Calculated properties

According to GGA-PBEsol, a (100)-oriented surface of TaNiSi<sub>2</sub> in Pmn2<sub>1</sub>, No. 31 (t<sub>film</sub> = 6.1 Å) has a work function of 4.4 eV. At the GGA-PBE level, a (110) film of In (about 15 Å thick) shows a work function of 3.8 eV. At the optB88-vdW level, a sheet of TaNbWS6 in Cm (2 layers) (remark: doubtful) shows a work function of 5.9 eV. At the LDA level, a thin film exposing the (0001) face of Cu (~10 Å thick, outermost Cu replaced by Au) shows a work function of 5.3 eV. According to GGA-PBEsol, a thin film exposing the (110) face of CoAgAl<sub>2</sub> (~8 Å thick, indexed on the ordered crystal's axes, outermost Al replaced by Ru) has a work function of 4.9 eV. At the r²SCAN level, a (110)-oriented surface of HgLi<sub>3</sub> in Fm-3m, No. 225 (t<sub>film</sub> = 4.6 Å) shows a work function of 3.1 eV. According to GGA-PBEsol, the (11-20) surface of RuNiAl4 in R-3m (8.1 Å film) has a work function of 4.5 eV. According to PBE+D3(BJ), an ultrathin sheet of PtSeTe in P3m1, No. 156 (2 monolayers) (remark: doubtful) has a work function of 4.0 eV.